## Sc3ZnN (R-3c), (10-10) surface, 3.5 Å film
GGA-PBEsol results
electron work function: 3.0 eV

## tetragonal MgPt2Ni (I4/mmm), (100) facet, thickness t = 5.9 Å
r²SCAN results
electron work function: 4.6 eV